{"formula": "Al7P2As3Sb2", "sg": "#160", "case": "neutral Al vacancy (site 4 of 7), pure-element reservoirs, 56-atom supercell", "xc": "rMS-RPBEl", "remark": "doubtful: it includes the strain energy of another functional's geometry", "defect formation energy [eV]": 3.82}
{"formula": "Nb5Si2P", "sg": "#69", "case": "neutral P-on-Si antisite, pure-element reservoirs, 32-atom supercell", "xc": "hybrid DFT (HSE06)", "remark": "doubtful: it includes the strain energy of another functional's geometry", "defect formation energy [eV]": -0.39}
{"formula": "GaB4P4Sb", "sg": "#82", "case": "neutral H interstitial, pure-element reservoirs, 30-atom supercell", "xc": "N12", "remark": "doubtful: it includes the strain energy of another functional's geometry", "defect formation energy [eV]": 1.75}
{"formula": "CuCoNiO4", "sg": "#74", "case": "neutral Cu vacancy, pure-element reservoirs, 28-atom supercell", "xc": "DFT (r2SCAN)", "remark": "doubtful: the reference from which the result counts may be unsound", "defect formation energy [eV]": 1.89}
{"formula": "InGa4AlSb6", "sg": "#8", "case": "neutral Sb vacancy (site 4 of 4), pure-element reservoirs, 36-atom supercell", "xc": "rev-vdW-DF2", "remark": "doubtful: it includes the strain energy of another functional's geometry", "defect formation energy [eV]": 1.84}
{"formula": "Ta5RhPt4", "sg": "#123", "case": "neutral Pt vacancy (site 2 of 2), pure-element reservoirs, 40-atom supercell", "xc": "DFT (r2SCAN)", "defect formation energy [eV]": 3.68}
{"formula": "PbPdF4", "sg": "I4/mcm", "case": "neutral Pd vacancy, 24-atom cell, from the pure elements", "xc": "DFT (LDA)", "defect formation energy [eV]": 1.37}
{"formula": "Hf6RuAl2", "sg": "#189", "case": "neutral Ru-on-Al antisite, pure-element reservoirs, 27-atom supercell", "xc": "LAK", "remark": "doubtful: it includes the strain energy of another functional's geometry", "defect formation energy [eV]": 0.70}
{"formula": "ZrCr2Al4", "sg": "#139", "case": "neutral Cr-on-Al antisite, pure-element reservoirs, 28-atom supercell", "xc": "hybrid DFT (HSE06)", "remark": "doubtful: it includes the strain energy of another functional's geometry", "defect formation energy [eV]": 1.78}
{"formula": "Ti2Ni2Sn", "sg": "P42/mnm", "case": "neutral Ti vacancy (7-fold site), 40-atom cell, from the pure elements", "xc": "r2SCAN+SOC", "remark": "doubtful: it includes the strain energy of another functional's geometry", "defect formation energy [eV]": 3.18}
{"formula": "MgTiPd14", "sg": "#123", "case": "neutral Mg-on-Pd antisite (site 2 of 5), pure-element reservoirs, 32-atom supercell", "xc": "DFT (r2SCAN)", "defect formation energy [eV]": -1.87}
{"formula": "Ge10Si5C", "sg": "P1", "case": "neutral Ge vacancy (site 4 of 10), 32-atom cell, from the pure elements", "xc": "PET-OMat-S (machine-learned potential)", "defect formation energy [eV]": 2.04}
{"formula": "CuInSn", "sg": "#129", "case": "neutral Cu-on-Sn antisite, pure-element reservoirs, 24-atom supercell", "xc": "DFT-PBEsol", "defect formation energy [eV]": 0.62}
{"formula": "HfGaAl2", "sg": "#139", "case": "neutral Hf vacancy, pure-element reservoirs, 36-atom supercell", "xc": "DFT (r2SCAN)", "defect formation energy [eV]": 3.15}
{"formula": "Nb2WSi6", "sg": "#21", "case": "neutral Nb-on-W antisite, pure-element reservoirs, 36-atom supercell", "xc": "DFT (r2SCAN)", "defect formation energy [eV]": -0.85}
{"formula": "MnCl4", "sg": "C2/c", "case": "neutral Mn vacancy, 30-atom cell, Mn-rich", "xc": "SevenNet-0 (machine-learned potential)", "remark": "doubtful: it includes the strain energy of another functional's geometry", "defect formation energy [eV]": 4.82}
{"formula": "BaSr3S4", "sg": "#65", "case": "neutral Ba-on-Sr antisite (site 2 of 2), pure-element reservoirs, 48-atom supercell", "xc": "DFT-PBEsol", "defect formation energy [eV]": 0.12}
{"formula": "ScCo4Al8", "sg": "I4/mmm", "case": "neutral Co vacancy, 26-atom cell, from the pure elements", "xc": "hybrid DFT (HSE06)", "remark": "doubtful: it includes the strain energy of another functional's geometry", "defect formation energy [eV]": 1.13}
{"formula": "Ti3Ir2Ge3", "sg": "#189", "case": "neutral Ti-on-Ir antisite, pure-element reservoirs, 24-atom supercell", "xc": "DFT (r2SCAN)", "defect formation energy [eV]": 1.89}
{"formula": "Hf6TiC5N2", "sg": "#8", "case": "neutral Hf vacancy (site 4 of 6), pure-element reservoirs, 42-atom supercell", "xc": "TM", "remark": "doubtful: it includes the strain energy of another functional's geometry", "defect formation energy [eV]": 9.40}
{"formula": "Sr2Rh2GeSi", "sg": "#99", "case": "neutral Rh vacancy, pure-element reservoirs, 24-atom supercell", "xc": "vdW-DF3-opt2", "defect formation energy [eV]": 2.41}
{"formula": "Ca2CuN2", "sg": "I4/mmm", "case": "neutral Ca interstitial, 25-atom cell, from the pure elements", "xc": "DFT-PBEsol", "defect formation energy [eV]": 1.51}
{"formula": "La3CoAl3Sn2", "sg": "P31m", "case": "neutral Co-on-La antisite, 27-atom cell, from the pure elements", "xc": "DFT (r2SCAN)", "remark": "doubtful", "defect formation energy [eV]": 3.11}
{"formula": "Ca2Au4AgGa3", "sg": "#115", "case": "neutral interstitial Ga, pure-element reservoirs, 30-atom supercell", "xc": "DFT (LDA)", "remark": "doubtful: it includes the strain energy of another functional's geometry", "defect formation energy [eV]": 0.25}